Simulation summary

HSE06 ΔSCF on r²SCAN geometries gives an In atom (neighbours O at 2.15, 2.18, 2.20, 2.23 and 2.27 Å; H at 1.96 Å; nearest metal Zn at 3.01 Å; 1.96 Å from the defect) at an O vacancy holding one H (charge +1; as H on metal; the missing O was bonded to 3 In; nearest metals In at 2.1 Å, In at 2.3 Å, In at 2.5 Å, Zn at 3.4 Å and In at 3.5 Å) in amorphous oxide with a metal composition of In:Ga:Zn = 5:1:6 (remark: not checked against measurements; a learned potential made the glass; without the cell's charged background, about 0.2 eV higher per unit of positive charge) an In 3d core-level binding energy shift relative to the In average in the defect-free film of 0.25 eV.
LAK ΔSCF on r²SCAN geometries predicts that an In atom (neighbours O at 2.07, 2.08, 2.11, 2.12 and 2.26 Å; nearest metal Ga at 3.02 Å; 2.19 Å from the defect) at an O vacancy (charge +2; the missing O was bonded to 2 In and 1 Ga; nearest metals Ga at 2.1 Å, In at 2.2 Å, In at 2.4 Å, Ga at 2.9 Å and Ga at 3.4 Å) in a-In-Ga-O (cation ratio In:Ga = 1:2) (remark: not checked against measurements; a learned potential made the glass; without the cell's charged background, about 0.2 eV higher per unit of positive charge) has an In 3d core-level binding energy shift relative to the In average in the defect-free film of -0.06 eV.
LAK ΔSCF on r²SCAN geometries predicts that an In atom (neighbours O at 2.18, 2.19, 2.19, 2.21 and 2.23 Å; H at 1.96 Å; nearest metal In at 3.05 Å; 1.96 Å from the defect) at interstitial H (charge -1; as H on metal; nearest metals In at 2.0 Å, In at 2.0 Å, Zn at 2.6 Å, Zn at 3.0 Å and Ga at 3.2 Å) in amorphous oxide with a metal composition of In:Ga:Zn = 5:1:3 (remark: not checked against measurements; a learned potential made the glass; usually not the lowest form at this charge; without the cell's charged background, about 0.2 eV higher per unit of positive charge) has an In 3d core-level binding energy shift relative to the In average in the defect-free film of 0.07 eV.
HSE06 ΔSCF on r²SCAN geometries gives an In atom (neighbours O at 2.01, 2.05, 2.07, 2.25 and 2.44 Å; nearest metal In at 3.06 Å; 2.28 Å from the defect) at an O vacancy (charge +2; the missing O was bonded to 3 In and 1 Ga; nearest metals In at 2.3 Å, In at 2.4 Å, Ga at 2.4 Å, In at 2.5 Å and Ga at 3.7 Å) in amorphous oxide with a metal composition of In:Ga:Zn = 3:2:1 (remark: not checked against measurements; a learned potential made the glass; without the cell's charged background, about 0.2 eV higher per unit of positive charge) an In 3d core-level binding energy shift relative to the In average in the defect-free film of 0.57 eV.
r²SCAN ΔSCF predicts that an In atom (with a share of the trapped electrons; neighbours O at 2.06, 2.19, 2.30 and 2.64 Å; nearest metal In at 2.73 Å; 1.56 Å from the defect) at an O vacancy with one H 2.2 Å away (charge -1; as H on metal; the missing O was bonded to 1 Ga and 2 Zn; the metals nearest to the vacant site are In at 1.6 Å, In at 1.8 Å, Ga at 2.5 Å, Zn at 2.6 Å and Zn at 3.2 Å) in amorphous In-Ga-Zn oxide (In:Ga:Zn = 2:1:3) (remark: not checked against measurements; a learned potential made the glass; the structure isn't a minimum in HSE06; metals trap two of the electrons, and in HSE06 such forms are almost never as stable as charge +1; includes a lasting rearrangement of the glass; without the cell's charged background, about 0.2 eV higher per unit of positive charge) has an In 3d core-level binding energy shift relative to the In average in the defect-free film of -0.11 eV.
PBEsol ΔSCF on r²SCAN geometries predicts that substitutional tin on the indium site paired with a vacancy on the phosphorus sublattice in zinc-blende InP (charge +2, atom: In with 3 P at 2.50 to 2.51 Å, 2.9 Å from the defect) (remark: such values missed their lab check, which had only other elements; one k-point can split like atoms by about 0.3 eV) has a binding-energy shift of the In 3d photoemission peak from its position in the defect-free material of 0.85 eV.
HSE06 ΔSCF on r²SCAN geometries gives an In atom (with a share of the trapped electrons; neighbours O at 2.13, 2.15 and 2.23 Å; nearest metal In at 2.89 Å; 2.62 Å from the defect) at interstitial H (charge -1; as a hydroxyl; nearest metals In at 2.6 Å, In at 2.7 Å, In at 2.7 Å, In at 2.7 Å and In at 2.7 Å) in amorphous oxide with a metal composition of In:Ga:Zn = 4:1:1 (remark: not checked against measurements; a learned potential made the glass; the structure isn't a minimum in HSE06; it may ionize in a larger cell; metals trap two of the electrons, and in HSE06 such forms are almost never as stable as charge +1; without the cell's charged background, about 0.2 eV higher per unit of positive charge) an In 3d core-level binding energy shift relative to the In average in the defect-free film of -0.02 eV.
HSE06 ΔSCF on r²SCAN geometries predicts that an In atom (neighbours O at 2.06, 2.07, 2.29 and 2.39 Å; H at 1.72 Å; nearest metal In at 3.17 Å; 1.72 Å from the defect) at an O vacancy holding two H (charge 0; as two H on metals; the missing O was bonded to 2 In and 1 Ga; nearest metals Ga at 1.9 Å, In at 2.0 Å, In at 2.1 Å, In at 3.4 Å and In at 3.8 Å) in a-In-Ga-O (cation ratio In:Ga = 2:1) (remark: not checked against measurements; a learned potential made the glass; the structure isn't a minimum in HSE06; includes a lasting rearrangement of the glass) has an In 3d core-level binding energy shift relative to the In average in the defect-free film of -0.22 eV.
HSE06 ΔSCF gives an In atom (bonded to 5 O at 1.97 to 2.34 Å; 3.1 Å from the defect's centre; 0.4 Å into the amorphous SiO2 from the interface) at an O vacancy with added H and F (charge +2; 0.3 Å into the amorphous InGaZnO4 from the interface) in a stack of amorphous SiO2 film on amorphous InGaZnO4 (remark: atoms' shifts narrowly missed their lab check; one small model of the interface; includes a wider rearrangement of the stack) an In 3d chemical shift relative to the same atom in the absence of the defect of 0.85 eV.
HSE06 ΔSCF on r²SCAN geometries gives an In atom (neighbours O at 2.10, 2.14, 2.14 and 2.18 Å; H at 1.90 Å; nearest metal Ga at 3.20 Å; 1.9 Å from the defect) at interstitial H (charge -1; as H on metal; nearest metals In at 1.9 Å, In at 2.1 Å, Ga at 2.8 Å, In at 3.0 Å and Ga at 3.0 Å) in amorphous oxide with a metal composition of In:Ga:Zn = 1:4:1 (remark: not checked against measurements; a learned potential made the glass; usually not the lowest form at this charge; without the cell's charged background, about 0.2 eV higher per unit of positive charge) an In 3d core-level binding energy shift relative to the In average in the defect-free film of 0.17 eV.
HSE06 ΔSCF on r²SCAN geometries predicts that an In atom (with a share of the trapped electrons; neighbours O at 2.06, 2.09, 2.11 and 2.25 Å; nearest metal In at 2.85 Å; 6.52 Å from the defect) at interstitial H (charge -1; as a hydroxyl; nearest metals In at 2.5 Å, In at 2.5 Å, In at 2.6 Å, In at 2.8 Å and In at 3.2 Å) in amorphous In-Ga oxide (In:Ga = 3:1) (remark: not checked against measurements; a learned potential made the glass; metals trap two of the electrons, and in HSE06 such forms are almost never as stable as charge +1; includes a lasting rearrangement of the glass; without the cell's charged background, about 0.2 eV higher per unit of positive charge) has an In 3d core-level binding energy shift relative to the In average in the defect-free film of -0.43 eV.
LAK ΔSCF on r²SCAN geometries gives an In atom (with a share of the trapped electrons; neighbours O at 2.13, 2.24, 2.25, 2.26 and 2.31 Å; nearest metal In at 2.89 Å; 2.47 Å from the defect) at an O vacancy holding one H (charge -1; as H on metal; the missing O was bonded to 4 In; nearest metals In at 2.1 Å, In at 2.1 Å, In at 2.5 Å, In at 2.6 Å and In at 2.8 Å) in amorphous In-Ga-Zn oxide (In:Ga:Zn = 3:1:1) (remark: not checked against measurements; a learned potential made the glass; it may ionize in a larger cell; metals trap two of the electrons, and in HSE06 such forms are almost never as stable as charge +1; without the cell's charged background, about 0.2 eV higher per unit of positive charge) an In 3d core-level binding energy shift relative to the In average in the defect-free film of -0.44 eV.
LAK ΔSCF on r²SCAN geometries gives an In atom (with a share of the trapped electrons; neighbours O at 2.08, 2.22, 2.25 and 2.56 Å; nearest metal Ga at 2.68 Å; 5.34 Å from the defect) at interstitial H (charge -1; as a hydroxyl; nearest metals Ga at 2.6 Å, Ga at 2.6 Å, Ga at 2.8 Å, Ga at 3.4 Å and Zn at 3.4 Å) in amorphous oxide with a metal composition of In:Ga:Zn = 2:3:1 (remark: not checked against measurements; a learned potential made the glass; it may ionize in a larger cell; metals trap two of the electrons, and in HSE06 such forms are almost never as stable as charge +1; without the cell's charged background, about 0.2 eV higher per unit of positive charge) an In 3d core-level binding energy shift relative to the In average in the defect-free film of -0.79 eV.